Simulation summary

We ran DFT-HSE06 on SrPbHf2O6 in Imm2 (-0.75% biaxial strain in the (100) plane) and found that its longest distance from O to its first shell of neighbours is 2.081 Å and its strain normal to the (100) plane is 0.513 %.